Simulation summary

| compound | symmetry | system | functional | remark | result |
|---|---|---|---|---|---|
| ZrSe₂ | - | isolated sheet, -1.2% uniaxial strain along the shortest lattice vector | PBE0@PBE | - | electron affinity 4.44 eV |
| fluorite-type SrBr₂ | - | - | DFT-PBE | - | lowest optical phonon at the zone centre (negative if imaginary) 95.10 cm⁻¹; mean electronic relative permittivity 3.274; long-wavelength refractive index (mean over directions) 1.810; birefringence (extraordinary less ordinary index) 0.000 |
| half-Heusler BiCuMg | - | +0.75% (110) biaxial strain | PW91 | - | density of states within about 0.2 eV of the Fermi level 0.195 states/eV per atom; mean Fermi velocity 7.592 10⁵ m/s |
| ordered AgGaS₀.₅Se₁.₅ | P3m1 | lattice parameters set to In₂Ga₂SSe₃ values | PBE+D3(BJ) | - | mean distance to the nearest neighbour 2.526 Å; mean distance from the Ag site to its 4 nearest neighbours 2.603 Å |
| BiRbK₂Cl₆ | Fm3̄m | - | DFT-HSE06 | - | computed band gap 4.78 eV |
| Ni₂HfCaC₂ | P4̄m2 | -2% (001) biaxial strain | AM05 | doubtful | energy relative to the unstrained cell 14.78 meV/atom |
| MoHfSe₄ | P3̄m1 | -0.75% (0001) biaxial strain | PBE+D3(BJ) | - | computed band gap 0.00 eV |
| MoNbN₂ | P3̄m1 | +2% axial strain in the [0001] direction | DFT-PBEsol | - | computed band gap 0.00 eV |
| TiSi₂O₆ | C2 | - | DFT-PBEsol | - | formation energy -2.93 eV per atom |
| Al₂InSb₃ | P3m1 | - | DFT-HSE06 | - | computed smallest direct gap 1.360 eV |
| TaNbN2 | P3m1 | at 10 GPa | DFT-PBEsol | - | volume 12.3 Å³ per atom |
| Pt | Fm-3m | - | LAK | - | density of states within about 0.2 eV of the Fermi level 1.852 states/eV per atom; mean Fermi velocity 3.995 10⁵ m/s |